First-principles data

Calculations on chalcopyrite BeSnAs$_2$ with r²SCAN+rVV10 yield a cell volume per atom of 22 Å^3/atom.

With G0W0@PBEsol, we obtain for Mg$_2$Pt$_2$Ga in Immm, No. 71 (start: PBEsol) a G0W0/PBEsol hot-electron lifetime at 2 eV of 7.1 fs, an inelastic mean free path λ for electrons at 2 eV from one-shot GW with a PBEsol starting point of 5.9 nm, a G0W0/PBEsol hot-hole lifetime at 2 eV of 12.0 fs, a hole λ$_{inel}$ (2 eV, G₀W₀ on PBEsol) of 5.0 nm and an inelastic mean free path λ for electrons at 5 eV from one-shot GW with a PBEsol starting point of 2.2 nm.

Calculations on Mn$_3$Co$_4$Si in I4/mmm, No. 139 with r²SCAN yield a net magnetization of 1.6 μB/atom.

Calculations on LiYMgTeO$_6$ in P2$_1$, No. 4 (spin polarisation off) with r²SCAN yield a cell volume per atom of 11 Å^3/atom.

With r²SCAN+rVV10, we obtain for the (100) surface of La4O4S3 in Amm2 a surface energy σ of 1.0 J/m2.

With r²SCAN, we obtain for Nd$_5$Co$_2$O$_{12}$ in C2/m, No. 12 a ρ of 6.49 g/cm^3, an energy relative to competing phases of 8 meV/atom and an electronic density of states at the Fermi level N(E$_F$) of 0.26 per eV per atom.

With r²SCAN+rVV10, we obtain for ScInTe$_3$ in R3c, No. 161 a cell volume per atom of 31 Å^3/atom.

Calculations on Be2 Ho1 Ni3 in No. 191 with r²SCAN yield a heat of formation of -0.5 eV atom⁻¹.